Calculated properties

We ran DFT (r2SCAN) on NaGaS2 in I-42d and found that its shear modulus μ is 13 GPa and its Young's modulus is 35 GPa.